First-principles data

| compound | case | method | remark | result |
|---|---|---|---|---|
| dissociation of SiI* into I* and Si* on Si-terminated C54 TiSi$_2$(111) | - | rev-vdW-DF2 | this method missed its lab check; the saddle is mainly another motion than the bond's breaking | barrier height from the adsorbed reactant to the transition state 0.39 eV |
| Al(CH$_2$CHCH$_2$)Cl$_2$* → Al(CH$_2$CHCH$_2$)Cl* + Cl* on Al/Co-terminated CoAl(110) | - | r2SCAN+rVV10//rev-vdW-DF2 | the same calculation in rev-vdW-DF2 missed its lab check; the slab's lower magnetic state isn't used | barrier height from the adsorbed reactant to the transition state 0.01 eV; TS energy vs. gas-phase reactant -3.28 eV |
| CNH* → NH* + C* on Al-terminated θ-CuAl$_2$(001) | - | r2SCAN+rVV10//rev-vdW-DF2 | the same calculation in rev-vdW-DF2 missed its lab check | barrier height from the adsorbed reactant to the transition state 1.04 eV |
| reaction MoHCp2* → MoH(Cp)* + (Cp)* on Mo(111) | - | rev-vdW-DF2 | this method missed its lab check; the barrier may be too low, as DFT didn't follow the whole path; the barrier may be far too high, as the path may not begin at the reactant's lowest pose | barrier height from the adsorbed reactant to the transition state 0.68 eV |
| the reaction BN* → B* + N* on Si-terminated tetragonal WSi2(112) | - | optB88-vdW//rev-vdW-DF2 | the same calculation in rev-vdW-DF2 missed its lab check; the surface itself rearranges | barrier height from the adsorbed reactant to the transition state 1.33 eV |
| the reaction CH2OH* → HCHO* + H* on Si-terminated CoSi2(111) | - | r2SCAN+rVV10//rev-vdW-DF2 | the same calculation in rev-vdW-DF2 missed its lab check | barrier height from the adsorbed reactant to the transition state 0.73 eV |
| AlH(CH$_3$)Br* → AlHBr* + CH$_3$* on the Al-terminated γ-TiAl (110) surface | - | r2SCAN+rVV10//rev-vdW-DF2 | the same calculation in rev-vdW-DF2 missed its lab check; the slab's lower magnetic state isn't used; the top lies below the separated reactants or products | barrier height from the adsorbed reactant to the transition state 0.41 eV; TS energy vs. gas-phase reactant -1.63 eV |
| AlFI$_2$* → AlI$_2$* + F* on Al/Ir-terminated IrAl(110) | - | rev-vdW-DF2 | this method missed its lab check; further bonds break past the saddle | barrier height from the adsorbed reactant to the transition state 1.51 eV; TS energy vs. gas-phase reactant -1.67 eV |
| surface reaction Ta(NH$_2$)Cl$_4$* → TaCl$_4$* + NH$_2$* on the N termination of ε-phase TaN(10-11) | - | rev-vdW-DF2 | this method missed its lab check; a bond is so stretched that an adsorbate may be little more than its pieces | barrier height from the adsorbed reactant to the transition state 0.28 eV |
| SiHN(CH$_3$)$_2$ dissociation into N(CH$_3$)$_2$ and SiH on the Ni-terminated (100) surface of δ-Ni$_2$Si (lattice axes b < a < c) | - | rev-vdW-DF2 | this method missed its lab check | barrier height from the adsorbed reactant to the transition state 1.09 eV |
| dissociation of adsorbed cyclo[CH(O)CHCH$_2$CHCHCH] into cyclo[CCH(O)CHCHCHCH$_2$]* and H* on Rh(211) | - | r2SCAN+rVV10//rev-vdW-DF2 | the same calculation in rev-vdW-DF2 missed its lab check; the slab's lower magnetic state isn't used | barrier height from the adsorbed reactant to the transition state 0.28 eV |
| reaction Ti(N(CH3)2)3(Cp)* → Ti(cyclo[CCHCHCHCH])(N(CH3)2)3* + H* on N/Ti-terminated TiN(100) | - | r2SCAN+rVV10//rev-vdW-DF2 | the same calculation in rev-vdW-DF2 missed its lab check | barrier height from the adsorbed reactant to the transition state 0.60 eV; TS energy vs. gas-phase reactant -0.53 eV |
| splitting of adsorbed SiCl2CH3 into adsorbed SiClCH3 and one chlorine adatom on the silicon-terminated (10-11) plane of hexagonal MoSi2 | - | RPBE//rev-vdW-DF2 | - | barrier height from the adsorbed reactant to the transition state 0.51 eV |
| reaction Ru(EtCp)(dmpd)* → Ru(cyclo[C(CHCH3)CHCHCHCH])(dmpd)* + H* on Ru(0001) precovered with 0.6 dmpd per nm² | 1.59 nm² cell, dmpd: 2,4-dimethylpentadienyl | RPBE//rev-vdW-DF2 | the reactant is unbound in this method, so this means little | barrier height from the adsorbed reactant to the transition state 0.65 eV |
| the reaction CH3NH2* → CH2NH2* + H* on Cu(111) | - | optB88-vdW//rev-vdW-DF2 | the same calculation in rev-vdW-DF2 missed its lab check | barrier height from the adsorbed reactant to the transition state 1.54 eV; TS energy vs. gas-phase reactant 0.68 eV |
| reaction Al(CH3CH(CH2)CH3)2(iPr-amd)* → Al(CH3CH(CH2)CH3)2* + iPr-amd* on Al/Ni-terminated NiAl(110) | iPr-amd: N,N'-diisopropylacetamidinate | r2SCAN+rVV10//rev-vdW-DF2 | the same calculation in rev-vdW-DF2 missed its lab check; a much lower path may exist; only an estimate, as no saddle converged | barrier height from the adsorbed reactant to the transition state 1.43 eV; TS energy vs. gas-phase reactant 0.26 eV |
| elementary step AlFI$_2$* + * → AlI$_2$* + F* on Al$_3$Ti(110) with Al termination | - | RPBE//rev-vdW-DF2 | - | barrier height from the adsorbed reactant to the transition state 0.46 eV; TS energy vs. gas-phase reactant -1.03 eV |
| BHCl(ads) → BCl(ads) + H(ads) on the Co(0001) surface | - | optB88-vdW//rev-vdW-DF2 | the same calculation in rev-vdW-DF2 missed its lab check | barrier height from the adsorbed reactant to the transition state 0.06 eV |
| reaction Al(Me-amd)Cl2* → Al(Me-amd)Cl* + Cl* on Al-terminated RuAl(100) | Me-amd: N,N'-dimethylacetamidinate | optB88-vdW//rev-vdW-DF2 | the same calculation in rev-vdW-DF2 missed its lab check | barrier height from the adsorbed reactant to the transition state 0.46 eV; TS energy vs. gas-phase reactant -1.99 eV |
| the reaction CH3CH2CH2CH3* → CH3CH2CH2CH2* + H* on Ni(111) | - | r2SCAN+rVV10//rev-vdW-DF2 | the same calculation in rev-vdW-DF2 missed its lab check | barrier height from the adsorbed reactant to the transition state 0.86 eV; TS energy vs. gas-phase reactant 0.28 eV |
| reaction Ir(acac)3* → Ir(CH3C(O)CC(CH3)O)(acac)2* + H* on Ir(111) precovered with 3.7 NH per nm² | 1.61 nm² cell, acac: acetylacetonate | r2SCAN+rVV10//rev-vdW-DF2 | the same calculation in rev-vdW-DF2 missed its lab check on clean surfaces' barriers; the layer rearranges into a higher form than its reference, and a lower one may exist; the search may have missed a lower arrangement of the layer | barrier height from the adsorbed reactant to the transition state 0.03 eV |
| the reaction AlH(CH3)Cl* → Al(CH3)Cl* + H* on Al-terminated Al3Ta(110) | - | RPBE//rev-vdW-DF2 | the top lies below the separated reactants or products | barrier height from the adsorbed reactant to the transition state 0.45 eV; TS energy vs. gas-phase reactant -0.88 eV |
| the reaction SiHF* → SiH* + F* on Si-terminated NiSi2(111) | - | optB88-vdW//rev-vdW-DF2 | the same calculation in rev-vdW-DF2 missed its lab check | barrier height from the adsorbed reactant to the transition state 0.70 eV |
| reaction cyclo[CH(Si)CHCHCHCH]* → (Cp)* + Si* on Sc/Si-terminated ScSi(010) (axes c < a < b) | - | RPBE//rev-vdW-DF2 | the saddle has no imaginary mode on a rigid slab | barrier height from the adsorbed reactant to the transition state 0.28 eV |
| Sc(CH$_3$)I$_2$* → ScI$_2$* + CH$_3$* on Al/Sc-terminated Al$_3$Sc(111) | - | optB88-vdW//rev-vdW-DF2 | the same calculation in rev-vdW-DF2 missed its lab check | barrier height from the adsorbed reactant to the transition state 0.62 eV |
| the reaction CH2OH* → HCHO* + H* on Si-terminated MnP-type RhSi(011) (axes b < a < c) | - | rev-vdW-DF2 | this method missed its lab check | barrier height from the adsorbed reactant to the transition state 0.64 eV |
| MoO$_2$(NH$_3$)Br$_2$(ad) → MoO$_2$(NH$_2$)Br$_2$(ad) + H(ad) on β-Mo$_2$N(001) (Mo/N-terminated) | - | optB88-vdW//rev-vdW-DF2 | the same calculation in rev-vdW-DF2 missed its lab check; a much lower path may exist | barrier height from the adsorbed reactant to the transition state 1.95 eV |
| SiHCH$_2$CHCH$_2$* → CH$_2$CHCH$_2$* + SiH* on Si-terminated IrSi(011) (lattice parameters b < a < c) | - | RPBE//rev-vdW-DF2 | - | barrier height from the adsorbed reactant to the transition state 0.29 eV |
| cleavage of adsorbed cyclo[CH(SiH)CHCHCHCH] into adsorbed cyclopentadienyl and adsorbed SiH on the mixed Co/Si-terminated CoSi(100) surface | - | rev-vdW-DF2 | this method missed its lab check | barrier height from the adsorbed reactant to the transition state 0.78 eV |
| elementary step SiIN(CH$_3$)$_2$* + * → SiN(CH$_3$)$_2$* + I* on Mo$_3$Si(110) with Si termination | - | r2SCAN+rVV10//rev-vdW-DF2 | the same calculation in rev-vdW-DF2 missed its lab check | barrier height from the adsorbed reactant to the transition state 0.32 eV |
| *Ta(CO)$_2$ → *Ta(CO) + *CO on the Si-terminated (10-12) facet of TaSi$_2$ | - | rev-vdW-DF2 | this method missed its lab check; the barrier may be too low, as DFT didn't follow the whole path | barrier height from the adsorbed reactant to the transition state 0.51 eV |